Computed values

compound, space group, theory, formation energy per atom [eV/atom]
MgCd3S4, P-43m, MACE-MPA-0 (machine-learned potential), -0.8